When BaGaInPd in #160 is calculated with r²SCAN, the 11 component of the elastic stiffness tensor in Voigt notation is 92.6 GPa, the 12 component of the elastic stiffness tensor in Voigt notation is 47.0 GPa, the 13 component of the elastic stiffness tensor in Voigt notation is 32.1 GPa, the 33 component of the elastic stiffness tensor in Voigt notation is 66.4 GPa, the 44 component of the elastic stiffness tensor in Voigt notation is 19.4 GPa and the 14 component of the elastic stiffness tensor in Voigt notation is -1.4 GPa. We ran r²SCAN on BaCu<sub>2</sub> in #141 and found that its 11 component of the elastic stiffness tensor in Voigt notation is 66.6 GPa, its 12 component of the elastic stiffness tensor in Voigt notation is 29.4 GPa, its 13 component of the elastic stiffness tensor in Voigt notation is 31.7 GPa, its 33 component of the elastic stiffness tensor in Voigt notation is 68.5 GPa, its 44 component of the elastic stiffness tensor in Voigt notation is 19.9 GPa and its 66 component of the elastic stiffness tensor in Voigt notation is 21.0 GPa. When Ta<sub>2</sub>W in #12 is calculated with r²SCAN, the 11 component of the elastic stiffness tensor in Voigt notation is 334 GPa, the 12 component of the elastic stiffness tensor in Voigt notation is 183 GPa, the 13 component of the elastic stiffness tensor in Voigt notation is 177 GPa, the 22 component of the elastic stiffness tensor in Voigt notation is 339 GPa, the 23 component of the elastic stiffness tensor in Voigt notation is 192 GPa and the 33 component of the elastic stiffness tensor in Voigt notation is 327 GPa. We ran r2SCAN+rVV10 on C<sub>14</sub>H<sub>18</sub>F<sub>2</sub>N<sub>6</sub>O<sub>6</sub> in #2 and found that its 24 component of the elastic stiffness tensor in Voigt notation is 5.1 GPa, its 25 component of the elastic stiffness tensor in Voigt notation is -5.5 GPa, its 26 component of the elastic stiffness tensor in Voigt notation is -6.8 GPa, its 34 component of the elastic stiffness tensor in Voigt notation is 8.4 GPa, its 35 component of the elastic stiffness tensor in Voigt notation is -7.0 GPa and its 36 component of the elastic stiffness tensor in Voigt notation is -10.9 GPa.